Computed values

rev-vdW-DF2 run on CH2CCHCHCHCHCHCH on Al-terminated θ-CuAl2(001) finished: shortest interfacial C–Al bond, adsorbate C to surface Al = 2.00 angstrom, longest C-C bond length in the adsorbate = 1.52 angstrom
rev-vdW-DF2 run on CH3CH(CH3)NCCH2 on the Al/Ni-terminated (110) surface of NiAl finished: shortest interfacial C–Al bond, adsorbate C to surface Al = 2.20 angstrom, shortest interfacial C–Ni bond, adsorbate C to surface Ni = 1.94 angstrom, shortest interfacial N–Al bond, adsorbate N to surface Al = 1.95 angstrom, shortest interfacial N–Ni bond, adsorbate N to surface Ni = 2.10 angstrom, longest C-C bond length in the adsorbate = 1.53 angstrom, largest C-N bond length inside the adsorbate = 1.50 angstrom